- the reaction Mo(N(CH3)2)4* → Mo(CH3NCH2)(N(CH3)2)3* + H* on Mo/Si-terminated tetragonal MoSi2(110): RPBE//rev-vdW-DF2 (remark: this method puts whole depositions too far uphill) reaction energy (each species adsorbed separately) 0.09 eV
- interstitial H near the pseudomorphic Al0.5Ga0.5N/GaN(0001) interface, Ga-polar (0001) GaN/Al0.5Ga0.5N interface 1, 6.3 Å into the Al0.5Ga0.5N, charge +1 bonded to 1 Ga and 1 N, charge -1 bonded to 2 Al and 1 Ga: r²SCAN (remark: one site in one model; its depth differs with its charge; the same calculation in HSE06 missed its lab check) transition level above valence band of GaN (+1/-1) 2.21 eV
- near-interface interstitial H atom in the SiO2-on-GaN(1-100) stack, host a-SiO2, depth from interface 1: 0.1 Å, bonded neighbors: 1 O at q = +1, 1 Si at q = -1: HSE06 (remark: one site in one model; its depth differs with its charge; this method missed its lab check; includes rebonding) mass-weighted displacement ΔQ between the charge states (+1/-1) 11.6 amu^½ Å
- amorphous Si4O5N2 with one added Rh atom, in charge state -1, EF = (E_VBM + E_CBM)/2, averaged over the most favourable site per cell: PBEsol on r2SCAN geometries (remark: not checked against measurements; a learned potential made the glass) solution energy (against bulk Rh) 2.39 eV, solution energy (against a free Rh atom) -4.29 eV